Calculated properties

[r2SCAN+rVV10] 1L In2SeTe2 (α-In2Se3 prototype, bottom→top Te-In-Se-In-Te), geometry optimized from a polar guess, CN 4 metal at the bottom and CN 6 metal at the top (remark: not checked against measurements): distance between the top and bottom atomic planes = 7.00 Å, vertical position of the middle anion relative to the mean of the two metal heights (positive up) = 0.452 Å, 2D electric polarization along the upward surface normal = -9.93 pC/m, ΔV (vacuum above minus vacuum below) = -1.122 V
[r2SCAN+rVV10] CuScP2Se6 monolayer, CuInP2S6 structure type, relaxed from a polar start, dipole pointing up (remark: not checked against measurements; another form is lower than the polar one): distance between the top and bottom atomic planes = 3.50 Å, 2D electric polarization along the upward surface normal = 4.24 pC/m, ΔV (vacuum above minus vacuum below) = 0.479 V